Calculated properties

Bi2SiO5 (Cmc21)
functional: r2SCAN
ρ_calc: 7.82 g/cm³
E_hull (compound itself excluded from the hull): 11 meV/atom
E_coh per atom: 4.91 eV atom⁻¹

WSe₂ (tungsten diselenide) (P6̄2c, hexagonal)
functional: optB86b-vdW
interlayer sliding barrier: 0.14 meV Å⁻²
sliding barrier ΔE_slide (larger value if there are two inequivalent gaps): 0.14 meV Å⁻²

Al2SeS (P2/m)
functional: HSE06
calculated minimum direct band gap: 2.63 eV

GaSe, doped with 10^17.56 cm⁻³ Cd, grown at 900 °C with anion share 0.84 and 10^−2.5 bar of hydrogen
functional: HSE06 defect and phase energies in mass-action equilibrium
supersaturation in energy terms: -0.0380 eV

SnBO3 (R-3)
functional: r2SCAN
hydrogenic donor ionization energy ED: 26.47 meV
donor Bohr radius: 13.3 Å
total (electronic + ionic) dielectric constant ε0 for screening of a point charge: 20.4

B1 Bi1 O3 Ra3 (R3m, rhombohedral), (011̄5) surface
functional: r²SCAN+rVV10
remark: may be polar
surface energy: 0.70 J/m2

TmCu2Si2 (I4/mmm), (103) surface
functional: r2SCAN
WF: 4.30 eV

LuYPd2 (Fm-3m)
functional: r2SCAN
volume: 20.7 A^3/atom

germanium alloyed with 5% silicon and grown at 550 °C with 10^20.11 aluminum atoms per cubic centimeter
functional: VASP (PBEsol)
remark: an upper limit
log10 of the compensating charge density in e/cm³: 12

cesium silver magnesium telluride CsAg₃MgTe₃ (Pmm2, orthorhombic)
functional: r²SCAN+rVV10
formation enthalpy: -0.58 eV atom⁻¹

dysprosium iron silicide DyFeSi (P4/nmm, tetragonal)
functional: r2SCAN
remark: 4f moments left out
total magnetic moment per atom: 0.00 μ_B/atom
measured: saturation moment per atom = 1.73 μB (PbFCl type)

Zn4P6ON12 (I-43m), (110) surface
functional: r2SCAN
remark: may be polar
surface energy: 2.20 J/m2